bare W(110) surface relative to amorphous SiO2 with 4.1 OH nm⁻², initial uptake of HfCl4 after the inhibitor thiophene (100 Pa; a layer with a one-molecule gap in each cell wherever it stays), partial pressure of the precursor: 10 Pa by transition-state theory on r2SCAN+rVV10 (no better than guessing on published processes) (remark: this method missed its lab check on sticking probabilities; first steps on ideal surfaces, not a film's selectivity; one patch of a glass that a learned potential made; the slab has a lower form; this approach missed its lab check on selectivity; uptake on W(110) may be too high) -> base-10 logarithm of the uptake rate on W(110) relative to SiO2 at 150 °C 0.0, base-10 logarithm of the uptake rate on W(110) relative to SiO2 at 250 °C 0.0, base-10 logarithm of the uptake rate on W(110) relative to SiO2 at 350 °C 0.0